Simulation summary

[r2SCAN] tetragonal tungsten disilicide in I4/mmm, no. 139, interstitial Na (Na_i) diffusion (remark: not checked against measurements): migration barrier within the (001) plane = 2.20 eV, upper limit on the migration energy for diffusion in all three dimensions = 3.53 eV
[PBE0-D3(BJ)//ωB97X-D3(BJ)] gaseous Ni(NH3), name: amminenickel (remark: not checked against measurements; a ground state's spin is unsure): AIE = 5.83 eV, adiabatic electron affinity (anion is a weakly bound complex of fragments) = 0.59 eV
[r2SCAN] Pca2₁ ZrO2 with 3.12% Mg on cation sites, compensated by vacancies on 1.56% of O sites, (001) film at +2% biaxial strain, one quasi-random Zr31MgO63 cell (remark: not checked against measurements): a-axis length = 5.383 angstrom, cell length b = 5.171 angstrom, c-axis lattice parameter = 5.054 angstrom
[r²SCAN+rVV10] wurtzite Al0.75Sc0.25N alloyed with Mg and Hf at 8.33% and 8.33% of the cation sites, respectively, stress-free, one quasi-random Al28Sc12Hf4Mg4N48 cell: Bader charge of Al (average) = 2.49 e, Bader charge of Hf (average) = 2.32 e, Bader charge of Sc (average) = 1.89 e, Bader charge of Mg (average) = 1.70 e, Bader charge of N (average) = -2.26 e
[transition-state theory on PBE0-D3(BJ)] gas-phase reaction Bi(NEtMe)3 → Bi(NHMe)(NEtMe)2 + C2H4 (remark: not checked against measurements): log10 of the high-pressure-limit rate constant in s⁻¹ at 200 °C = -14.0, log10 of the high-pressure-limit rate constant in s⁻¹ at 300 °C = -9.2, log10 of the high-pressure-limit rate constant in s⁻¹ at 400 °C = -5.9
[harmonic transition-state theory on optB88-vdW//rev-vdW-DF2] loss of one H atom from adsorbed HCOOH to the Mo(321) surface, leaving COOH* and H* (remark: the same calculation in rev-vdW-DF2 missed its lab check on barriers): log10 of the forward rate coefficient in s⁻¹ at 200 °C = 10.1, log10 of the forward rate coefficient in s⁻¹ at 300 °C = 10.6, log10 of the forward rate coefficient in s⁻¹ at 400 °C = 10.9, log10 of the backward rate constant in site⁻¹ s⁻¹ at 300 °C and unit coverages = 4.3, log₁₀ of the surface reaction probability per collision from the gas phase at 300 °C = 0.0
[HSE06-D3//r²SCAN+rVV10] AlMe3 adsorbed on hydroxylated wurtzite ZnO(0001), with 5.6 bridging OH per nm², coverage 0.92 per nm², reacted: split into AlC2H6 (on O) and CH3 (on Zn), 1 Al-C bond opened (remark: not checked against measurements; the slab has an unscreened polarization field; counts from the monomer, though the vapour can be largely dimers; other products may be lower): adsorption energy of the reacted state relative to the gas-phase molecule (negative if exothermic) = -3.47 eV
[RPBE//r²SCAN+rVV10] clean (0001) facet of β-Si3N4, etch step CH3Cl(g) → CH3 (on 1 N) + Cl (on 1 Si) (CH3Cl breaking its C-Cl bond), 1.50 nm² cell (remark: not checked against measurements; the surface is metastable, as it has a lower form): ΔE_ads before reaction (negative if bound) = -0.34 eV, product energy with respect to the separated reactants = -1.75 eV
[harmonic transition-state theory on r²SCAN+rVV10//rev-vdW-DF2] the reaction Ru(EtCp)(dmpd)* → Ru(EtCp)* + dmpd* on Ru(0001) precovered with 5.0 H per nm², 1.59 nm² cell, dmpd: 2,4-dimethylpentadienyl (remark: the same calculation in rev-vdW-DF2 missed its lab check on clean surfaces' barriers; the search may have missed a lower arrangement of the layer; any barrier to entering the layer is left out; DFT didn't follow the whole path; may be too fast, as any rise to the separated fragments isn't counted): log10 of the reactive sticking probability at 300 °C, assuming no blocking by the layer = 0.0
[rev-vdW-DF2//r²SCAN+rVV10] adsorption system of PH3 on hydroxylated Al2O3(0001) (α phase), 15.3 bridging OH nm^-2, coverage 0.73 per nm², intact (remark: not checked against measurements): ΔE_ads (negative means binding) = -0.30 eV
[rev-vdW-DF2//r²SCAN+rVV10] α-cristobalite SiO2(101) with 4.9 single silanols per nm², etch step (*O)3Si(OH) + HF(g) + H2O(g) → (*O)2SiF(OH) + *OH + H2O(g) (HF breaking the Si-O back bond, with H2O as the proton's relay), 1.63 nm² cell (remark: r2SCAN+rVV10 missed its lab check on barriers; a better way to the gas may need less): overall barrier including desorption (largest rise from any state to a later one) = 1.38 eV
[HSE06 on r²SCAN geometries] amorphous InGaZnO4 of low density (5.24 g/cm³), Ga atom (bonded to 4 O; 2.75 Å from the defect) at an O vacancy (charge 0; the missing O was bonded to 2 Ga and 1 Zn; nearest metals Zn at 1.4 Å, Ga at 1.7 Å, Ga at 2.8 Å, Ga at 3.6 Å and In at 3.7 Å) (remark: such values missed their lab check; a learned potential made the glass): gallium-71 quadrupolar coupling C_Q = 17.5 MHz
[RPBE//rev-vdW-DF2] cyclopentadienyl formation via cyclo[CH(SiI)CHCHCHCH]* → C5H5* + SiI* on MnP-type RhSi(011) with Si termination (lattice constants b < a < c) (remark: not checked against measurements): ΔE of reaction with adsorbates at infinite separation = 0.02 eV
[r²SCAN+rVV10] S/Cu(111) with 6.1 S atoms nm⁻² adsorbed on the originally clean surface, 0.66 nm² cell (remark: from a provisional projection): ICOHP averaged over the bonds from added S in a face-centred cubic (fcc) hollow to its 3 Cu neighbours = -2.41 eV, S–Cu bond order ⟨ICOBI⟩ for added S with 3-fold Cu coordination in an fcc hollow = 0.36
[DLPNO-CCSD(T)/CBS//B3LYP-D4 plus ωB97M-V/SMD solvation] splitting of the silicon model compound Si(OH)3-SiH3 at the Si-Si bond by the HF2⁻ anion in water, 1 further explicit water, etchant at 1 mol/L, associative path (remark: this method missed its lab check; with so few waters the separated reactants lie too high, so the etchant seems too reactive): ΔG of the reactant complex vs. separated reactants (25 °C) = 8.9 kJ/mol, ΔG‡(TS1) vs. separated reactants (Si–F formation, 25 °C) = 47.5 kJ/mol, ΔG of the adduct intermediate with respect to the separate reactants at 25 °C = 24.1 kJ/mol, ΔG‡ of TS2 for Si–Si scission with 3 H transfers at 25 °C, measured from the separated reactants = 51.4 kJ/mol, Gibbs energy ΔG of the post-reactive complex relative to the reactants at infinite separation (25 °C) = -105.6 kJ/mol
[ωB97M-V//ωB97X-D3(BJ)] gaseous CS2, name: carbon disulfide: VIE = 9.99 eV, AIE = 9.95 eV
[r²SCAN+rVV10] Ga0.75Sc0.25N:Gd (4.17 cat%), layered hexagonal structure with the layers fixed flat, stress-free, one quasi-random Ga34Sc12Gd2N48 cell: volume per cation site = 23.64 Å³, unit-cell c/a ratio = 1.336
[ωB97X-D3(BJ)] transition state for the protolysis reaction Al(CH3)3 + CH3CH(CH3)OH → Al(CH3CH(CH3)O)(CH3)2 + CH4 in the gas phase, singlet path: magnitude of ν_imag = 1275 1/cm, additional inter-reactant Al–H bond distance = 1.80 angstrom, Mayer bond order of the additional Al–H bond between the two reactants = 0.14, Σq_Hirshfeld (atoms of reactant 1) = -0.04 e
[scalar-relativistic r²SCAN] Co–Nb pair (neutral atoms, isolated), lowest electronic state found, relative to the separate atoms (remark: not checked against measurements; r2SCAN's free Co atom has a configuration that isn't the lowest in CCSD(T)): interatomic potential at 0.9 Å = 167.3 eV, interatomic potential at 1 Å = 97.85 eV, interatomic potential at 1.1 Å = 57.03 eV, interatomic potential at 1.2 Å = 32.36 eV, interatomic potential at 1.3 Å = 17.39 eV, interatomic potential at 1.4 Å = 8.438 eV
[ωB97M-V//PBE0-D3(BJ)] gas-phase reaction SiF2(OH)2 → SiF(OH)2 + F: BDE_298 = 685.1 kJ/mol, G(products) − G(reactants) at 298 K and 1 bar = 642 kJ/mol, G(products) − G(reactants) at 500 K and 1 bar = 612 kJ/mol, G(products) − G(reactants) at 700 K and 1 bar = 583 kJ/mol
[LC-ωPBE-D3(BJ)/SMD//B3LYP-D4] the aqueous cleavage of the Sn-O bond of Sn(OH)3-OSn(OH)3 (a cluster model of SnO2) by water, 3 further explicit waters, in pure water, hydrolysis (remark: this method missed its lab check; includes the metal's uptake of water; the metal may hold too few waters; forms with a further bridge, which can be much lower, were left out): ΔG of the reactant complex vs. separated reactants (25 °C) = -73.9 kJ/mol, Gibbs free energy of activation for Sn–O bond cleavage at 25 °C relative to the separated reactants = -29.1 kJ/mol, Gibbs energy ΔG of the post-reactive complex relative to the reactants at infinite separation (25 °C) = -34.8 kJ/mol
[PBEsol] rock-salt tantalum carbide, interstitial B (B_i) diffusion, path: the lowest for long-range travel (remark: not checked against measurements): migration energy = 1.49 eV
[optB88-vdW//PBE0-D3(BJ)] gas-phase reaction Al(CH3CH(CH2)CH3)2Cp → AlH(CH3CH(CH2)CH3)Cp + CH3C(CH2)CH3 (remark: the same calculation in ωB97M-V missed its lab check on main-group barriers): single-step activation enthalpy at 298 K = 105.2 kJ/mol
[harmonic transition-state theory on optB88-vdW//rev-vdW-DF2] bond cleavage in Ta(CH3)(NH)Cl2* yielding Ta(CH3)NCl2* + H* on ε-TaN(10-11) terminated by N atoms (remark: the same calculation in rev-vdW-DF2 missed its lab check on barriers; the barrier may be far too high, as the path may not begin at the reactant's lowest pose): log10 of the forward rate coefficient in s⁻¹ at 200 °C = 4.5, log10 of the forward rate coefficient in s⁻¹ at 300 °C = 6.2, log10 of the forward rate coefficient in s⁻¹ at 400 °C = 7.5, log10 of the backward rate constant in site⁻¹ s⁻¹ at 300 °C and unit coverages = -2.0